Calculations on Ti12GeW2O32 in Fmmm with HSE06 yield a theoretical band-gap energy of 3.49 eV.

Calculations on Mg4TiGe3O12 in R-3 with HSE06 yield a theoretical band-gap energy of 5.46 eV.

When PbO (phase not stated) is measured, the band gap is 2.8 eV. Calculations on PbO in I41/a with HSE06 yield a theoretical band-gap energy of 3.16 eV.

With HSE06, we obtain for Pb3ZrO8 in P2 a theoretical band-gap energy of 2.02 eV.

With HSE06, we obtain for TaSbO5 in P2/c a theoretical band-gap energy of 2.21 eV.

Calculations on RbVMoO6 in Pnma with HSE06 yield a theoretical band-gap energy of 4.45 eV.

With r²SCAN, we obtain for SrLa5Al8Th2O24 in P-4m2 a theoretical band-gap energy of 0.00 eV.

Calculations on AgAu2Al3O6 in C2/m with r²SCAN yield a theoretical band-gap energy of 1.39 eV.